Computed values

Within r2SCAN, Mn4CuZnAl2 in P4/mmm is found to have a net magnetic moment of 0.0 μB/atom.

Within r2SCAN, Be<sub>3</sub>AlC<sub>2</sub> in No. 194 is found to have a net magnetic moment of 0.0 μB/atom.

K<sub>4</sub>Pd<sub>2</sub>Sn<sub>9</sub> in No. 107 was studied in PBE, where its net magnetic moment equals 0.0 μB/atom.

Yb2PdGe6 in Amm2 was studied in r2SCAN, where its net magnetic moment equals 0.0 μB/atom.